| Formula | Method | Remark | Shortest interatomic distance to W at the top of the lowest hopping barrier [Å] | Saddle-point height over the outermost atom of the clean surface, lowest-energy hopping path [Å] | Atoms-in-molecules (AIM) charge at the saddle point of the minimum-barrier hop [e] | abs(μ<sub>spin</sub>) on the adatom (Hirshfeld, easiest-hop saddle) [μB] |
|---|---|---|---|---|---|---|
| single copper adatom on W(110) whose surface layer is a quarter Ta | r²SCAN+rVV10 | the added element's arrangement is assumed | 2.44 | 2.01 | -0.23 | 0.00 |